Compound & System & Functional & Remark & log10 of the reactive sticking coefficient at 300 °C, neglecting site blocking by the layer \\
\hline
reaction Ru(EtCp)2* → Ru(cyclo[C(CHCH3)CHCHCHCH])(EtCp)* + H* on Al-terminated RuAl(100) precovered with 2.5 CH3 per nm² & supercell area of 1.61 nm² & harmonic transition-state theory on r2SCAN+rVV10//rev-vdW-DF2 & the same calculation in rev-vdW-DF2 missed its lab check on clean surfaces' barriers; any barrier to entering the layer is left out; may be too fast, as any rise to the separated fragments isn't counted & -6.1 \\